Computed values

r2SCAN's bands fitted to HSE06's (with spin-orbit coupling) predicts that (Se4S2)(Se6)2 [P-1] has an E_g used (HSE06+SOC) of 2.25 eV.
r2SCAN's bands fitted to HSE06's (with spin-orbit coupling) predicts that Ca2Ni3O8 [C2/m] (temperature: 600, bands: hse06, carriers: holes, doping: 19) has an E_g used (HSE06+SOC) of 2.49 eV.
r2SCAN's bands fitted to HSE06's (with spin-orbit coupling) gives AgCuSiTe3 [Cc] (temperature: 600, bands: hse06, carriers: holes, doping: 19) an E_g used (HSE06+SOC) of 0.70 eV.
r2SCAN's bands fitted to HSE06's (with spin-orbit coupling) gives BiTe2 [C2/m] (temperature: 600, bands: hse06, carriers: electrons, doping: 19) an E_g used (HSE06+SOC) of 0.15 eV.
r2SCAN's bands fitted to HSE06's (with spin-orbit coupling) gives Ca4SbBr5 [I4_1/amd] (temperature: 300, bands: hse06, carriers: holes, doping: 19) an E_g used (HSE06+SOC) of 2.58 eV.
r2SCAN's bands fitted to HSE06's (with spin-orbit coupling) predicts that Cu4TiSe4 [R3m] (temperature: 900, bands: hse06, carriers: electrons, doping: 19) has an E_g used (HSE06+SOC) of 0.82 eV.
r2SCAN's bands fitted to HSE06's (with spin-orbit coupling) gives CuHg2AlTe4 [I-42m] (temperature: 600, bands: hse06, carriers: holes, doping: 19) an E_g used (HSE06+SOC) of 0.70 eV.
r2SCAN's bands fitted to HSE06's (with spin-orbit coupling) predicts that AgAs2 [Pca2_1] has an E_g used (HSE06+SOC) of 1.02 eV.
r2SCAN's bands fitted to HSE06's (with spin-orbit coupling) gives BiSbTe3 [R3m] (temperature: 600, bands: hse06, carriers: holes, doping: 19) an E_g used (HSE06+SOC) of 0.06 eV.
r2SCAN's bands fitted to HSE06's (with spin-orbit coupling) gives TaCu3Po4 [P-43m] (temperature: 900, bands: hse06, carriers: electrons, doping: 19) an E_g used (HSE06+SOC) of 1.08 eV.
r2SCAN's bands fitted to HSE06's (with spin-orbit coupling) gives Ag3AuIn2Ga2Te8 [P-4] an E_g used (HSE06+SOC) of 0.68 eV.
r2SCAN's bands fitted to HSE06's (with spin-orbit coupling) predicts that LiLuSn [F-43m] (temperature: 300, bands: hse06, carriers: holes, doping: 19) has an E_g used (HSE06+SOC) of 1.07 eV.